First-principles data

compound, case, theory, remark, highest filled level relative to the polar Pca21 film's (aligned at the anions) [eV], lowest empty level relative to the polar Pca21 film's (aligned at the anions) [eV]
HfO2:Ti (12.5 cat%) in the monoclinic P21/c phase, "polar-phase (111) in-plane lattice, ε_∥ = -2%, this phase in its lowest-energy epitaxial orientation, single quasirandom Hf28Ti4O64 supercell", HSE06 on r2SCAN+rVV10 geometries, not checked against measurements; the monoclinic phase is strongly distorted, -0.15, -0.02
antipolar orthorhombic (Pbca) HfO2 with Y on 6.25% of the cation sites and compensating vacancies on 1.56% of the O sites, "clamped to the polar phase's (001) plane at 0% biaxial strain, in its own lowest orientation, one quasi-random Hf30Y2O63 cell", HSE06 on r2SCAN+rVV10 geometries, not checked against measurements, -0.12, 0.48
antipolar orthorhombic (Pbca) Hf0.5Zr0.5O2 with Ca on 6.25% of the cation sites and compensating vacancies on 3.12% of the O sites, "clamped to the polar phase's (001) plane at 0% biaxial strain, in its own lowest orientation, one quasi-random Hf15Zr15Ca2O62 cell", HSE06 on r2SCAN+rVV10 geometries, not checked against measurements, -0.11, 0.07
tetragonal (P42/nmc) HfO2 with Gd on 6.25% of the cation sites and compensating vacancies on 1.56% of the O sites, "clamped to the polar phase's (001) plane at -3% biaxial strain, in its own lowest orientation, one quasi-random Hf30Gd2O63 cell", HSE06 on r2SCAN+rVV10 geometries, not checked against measurements; 4f levels left out, -0.06, 0.84
"vacancy-compensated N-doped HfO2 (monoclinic, P21/c) with 3.12% N on anion sites and 1.56% vacancies on O sites", "lattice-matched to the (111) plane of the polar phase at 0% biaxial strain, in its own lowest-energy orientation, Hf32O61N2 supercell", HSE06 on r2SCAN+rVV10 geometries, not checked against measurements; the monoclinic phase is strongly distorted, 0.09, 0.16
scandium-doped tetragonal Hf0.5Zr0.5O2 (space group P42/nmc) with Sc on 12.5% of its cation sites and compensating vacancies on 3.12% of its O sites, "polar-phase (111) in-plane lattice, ε_∥ = -2%, this phase in its lowest-energy epitaxial orientation, single quasirandom Hf14Zr14Sc4O62 supercell", HSE06 on r2SCAN+rVV10 geometries, not checked against measurements; the polar phase is strongly distorted, -0.10, 0.33
Sr-doped monoclinic ZrO2 (P21/c) with Sr on 6.25% of cation sites and charge-compensating vacancies on 3.12% of O sites, "polar-phase (001) in-plane lattice, ε_∥ = -2%, this phase in its lowest-energy epitaxial orientation, single quasirandom Zr30Sr2O62 supercell", HSE06 on r2SCAN+rVV10 geometries, not checked against measurements, -0.01, -0.13
antipolar o-Hf0.5Zr0.5O2 (Pbca) with 12.5% Al cation substitution compensated by 3.12% vacancies on the O sublattice, "polar-phase (111) in-plane lattice, ε_∥ = 0%, this phase in its lowest-energy epitaxial orientation, single quasirandom Hf14Zr14Al4O62 supercell", HSE06 on r2SCAN+rVV10 geometries, not checked against measurements; the polar phase is strongly distorted; a more distorted form of the stress-free polar phase is lower, 0.05, 0.50
Ce-doped antipolar orthorhombic Pbca ZrO2 with 12.5% of the cation sites occupied by Ce, "polar-phase (001) in-plane lattice, ε_∥ = 0%, this phase in its lowest-energy epitaxial orientation, single quasirandom Zr28Ce4O64 supercell", HSE06 on r2SCAN+rVV10 geometries, not checked against measurements, -0.12, 0.00
polar orthorhombic (Pca21) HfO2 with uncompensated vacancies on 3.12% of the O sites, "clamped to the polar phase's (001) plane at -2% biaxial strain, in its own lowest orientation, Hf32O62 cell", HSE06 on r2SCAN+rVV10 geometries, not checked against measurements, 0.06, -0.03
antipolar o-Hf0.5Zr0.5O2 (Pbca) with 6.25% Lu cation substitution compensated by 1.56% vacancies on the O sublattice, "polar-phase (001) in-plane lattice, ε_∥ = +2%, this phase in its lowest-energy epitaxial orientation, single quasirandom Hf15Zr15Lu2O63 supercell", HSE06 on r2SCAN+rVV10 geometries, not checked against measurements, -0.06, 0.11
Sn-doped antipolar orthorhombic Pbca HfO2 with 6.25% of the cation sites occupied by Sn, "polar-phase (001) in-plane lattice, ε_∥ = 0%, this phase in its lowest-energy epitaxial orientation, single quasirandom Hf30Sn2O64 supercell", HSE06 on r2SCAN+rVV10 geometries, not checked against measurements, -0.12, -0.04
Hf0.5Zr0.5O2 in the tetragonal P42/nmc phase with 6.25% tin substitution on the cation sublattice, "polar-phase (111) in-plane lattice, ε_∥ = +2%, this phase in its lowest-energy epitaxial orientation, single quasirandom Hf15Zr15Sn2O64 supercell", HSE06 on r2SCAN+rVV10 geometries, "not checked against measurements; the tetragonal cell is distorted, and is tetragonal only on average", -0.06, 0.16
antipolar orthorhombic (Pbca) Hf0.5Zr0.5O2 with Be on 3.12% of the cation sites and compensating vacancies on 1.56% of the O sites, "clamped to the polar phase's (111) plane at +2% biaxial strain, in its own lowest orientation, one quasi-random Zr16Hf15BeO63 cell", HSE06 on r2SCAN+rVV10 geometries, not checked against measurements, -0.09, -0.10
polar orthorhombic (Pca21) Hf0.5Zr0.5O2, "clamped to the polar phase's (011) plane at 0% biaxial strain, in its own lowest orientation, one quasi-random Hf16Zr16O64 cell", HSE06 on r2SCAN+rVV10 geometries, not checked against measurements, 0.00, 0.00